Computed values

crystal & space group & method & result \\
\hline
PSe₂ & C2/m & r²SCAN+rVV10 & mean Bader charge (P) 0.42 e; mean Bader charge (Se) -0.21 e \\
Pt9Zn2In & P4/mmm & r²SCAN & mean Bader charge (Pt) -0.31 e; mean Bader charge (Zn) 0.81 e; mean Bader charge (In) 1.15 e \\
Bi₂CmO₄At & P4/mmm & r²SCAN & mean Bader charge (Bi) 1.79 e; mean Bader charge (Cm) 2.17 e; mean Bader charge (O) -1.29 e; mean Bader charge (At) -0.58 e \\
Cs3Ac(PO4)2 & P21/m & r²SCAN & mean Bader charge (Cs) 0.87 e; mean Bader charge (Ac) 2.41 e; mean Bader charge (P) 3.84 e; mean Bader charge (O) -1.59 e \\